Calculated properties

Q: What does r2SCAN give for Sr2Ir4Sn3Bi (space group P-4m2)?
A: The calculated band gap is 0.00 eV.

Q: What does r2SCAN shifted to the HSE06 gap give for AlS₉SbY₄ (space group Aea2)?
A: The refractive index at 589 nm (along a) is 2.85, the refractive index at 589 nm (along b) is 2.77 and the refractive index at 589 nm (along c) is 2.69.

Task: estimate the r2SCAN result for AlCaMg₁₄ (space group Amm2).
Answer: interband ε2 (0.5 eV) 192, interband ε2 (0.75 eV) 118, interband ε2 (1 eV) 63, interband ε2 (1.25 eV) 37, interband ε2 (1.5 eV) 21 and interband ε2 (2 eV) 9.3

Task: estimate the r2SCAN result for FeIrY (space group Imma).
Answer: nearest neighbours (Fe–Fe) 2.55 Å, nearest neighbours (Fe–Ir) 2.63 Å and nearest neighbours (Y–Fe) 3.01 Å

Task: estimate the HSE06 result for C₁₂H₁₇ClN₃O₆ (space group Fdd2).
Answer: calculated band gap 2.13 eV

Q: What does r2SCAN give for Mo₂V₂W₃ (space group C2/m)?
A: The nearest neighbours (V–Mo) is 2.65 Å, the nearest neighbours (V–W) is 2.67 Å and the nearest neighbours (W–Mo) is 2.70 Å.

Task: estimate the r2SCAN+rVV10 result for ordered CsNa₀.₅Li₀.₅Te (space group Ibam).
Answer: energy above hull 6 meV/atom, cohesive energy 2.80 eV/atom, density 4.12 g/cm³ and formation energy with spin-orbit coupling -1.245 eV/atom

Task: estimate the r2SCAN result for Au₇Cu₂Ga₂ (space group C2/m).
Answer: reflectance (450 nm) 57 %, reflectance (550 nm) 67 %, reflectance (633 nm) 77 % and reflectance (650 nm) 78 %

Q: What does r2SCAN+rVV10 shifted to the HSE06 gap give for CdH2SeBr2 (space group Cmc21)?
A: The onset of direct absorption at 1 per μm is 4.09 eV, the calculated onset above band gap is 0.16 eV, the onset of direct absorption at 10 per μm is 4.85 eV, the direct absorption at 589 nm is 0.00 per μm and the efficiency of an ideal solar cell 0.5 μm thick by direct absorption is 0.0 %.

Q: What does r2SCAN shifted to the HSE06 gap give for KBiTe2O8 (space group C2/c)?
A: The refractive index at long wavelengths is 2.03, the electronic permittivity is 4.12, the refractive index at 589 nm is 2.10, the birefringence at long wavelengths is 0.068, the birefringence at 589 nm is 0.083 and the Abbe number is 19.

Task: estimate the HSE06 result for C4H4CoN2O10V4 (space group P21/m).
Answer: calculated least direct gap 1.64 eV

Task: estimate the HSE06 result for BrCl₂MgRb (space group P4/mmm).
Answer: calculated band gap 5.10 eV

Q: What does r2SCAN give for Al₂Pd₂Pt₃ (space group C2/m)?
A: The states at the Fermi level per eV per atom of its element (Pd 4d) is 0.33, the states at the Fermi level per eV per atom of its element (Pt 5d) is 0.49 and the states at the Fermi level per eV per atom of its element (Al 3p) is 0.31.

Q: What does r2SCAN give for H₅MgRb₃ (space group I4/mcm)?
A: The gap slope with pressure is -48.7 meV/GPa, the calculated gap slope with log volume is 0.68 eV, the calculated least direct gap slope with log volume is 1.16 eV and the hydrostatic bulk modulus is 14.0 GPa.

Q: What does r2SCAN give for HfInMnTi (space group P4mm)?
A: The mean interband ε2 from 800 to 2500 nm is 32.

Q: What does r2SCAN give for CaMgSn (space group Pnma)?
A: The mean Bader basin volume (Ca) is 16.0 Å³, the mean Bader basin volume (Mg) is 8.5 Å³ and the mean Bader basin volume (Sn) is 56.3 Å³.

Task: estimate the r2SCAN+U+rVV10 shifted to the HSE06 gap result for Br₆NiTlV (space group C2).
Answer: refractive index at long wavelengths 2.09, electronic permittivity 4.35, refractive index at 589 nm 2.27, birefringence at long wavelengths 0.058, birefringence at 589 nm 0.143 and onset of direct absorption at 1 per μm 2.21 eV

Q: What does HSE06 give for CoFeO₁₂P₄ (space group C2/c)?
A: The sizes of the largest moments within atomic spheres (Fe) is 3.48 μB and the sizes of the largest moments within atomic spheres (Co) is 2.64 μB.

Task: estimate the r2SCAN + spin-orbit coupling result for Sn2O(C4O4)·H2O (space group C2/m).
Answer: valence spin splitting 0.00 meV, valence spin splitting coefficient α 0.00 eV Å, conduction spin splitting 0.00 meV and conduction spin splitting coefficient α 0.00 eV Å

Q: What does r2SCAN give for HfCu8Au3 (space group R3m)?
A: The permittivity at 633 nm (ε1) is -4.6 and the permittivity at 633 nm (ε2) is 19.

Task: estimate the r2SCAN result for Ni₂ScSn₂Ta (space group Pmn2₁).
Answer: mean Bader charge (Sc) 1.54 e, mean Bader charge (Ta) 1.23 e, mean Bader charge (Ni) -1.10 e and mean Bader charge (Sn) -0.28 e

Task: estimate the r2SCAN result for Mg2IrSi2 (space group P4/mbm).
Answer: mean Bader basin volume (Mg) 5.8 Å³, mean Bader basin volume (Ir) 28.4 Å³ and mean Bader basin volume (Si) 20.2 Å³

Q: What does r2SCAN give for Mo₃Nb₄Re (space group Pmmm)?
A: The energy of formation is -0.20 eV per atom.

Task: estimate the r2SCAN result for Ag₅Au₂Pd₅ (space group C2/m).
Answer: volume 16.2 Å³ per atom